Calculated properties

Calculations on cleavage of the SiCl2Br–F bond in gas-phase SiFCl2Br with r2SCAN-D4//ωB97X-D3(BJ) (remark: not checked against measurements) yield a bond dissociation energy (BDE) at 0 K of 6.36 eV.